{"formula": "AgCaScF6", "sg": "P3", "xc": "HSE06", "bulk modulus [GPa]": 96}